r2SCAN+SOC gives Au₃FrS₂ in P3̄m1 a calculated band gap of 2.26 eV.

HSE06 predicts that ordered Sr₀.₅Ca₁.₅Cu in P4mm has a calculated band gap of 0.00 eV.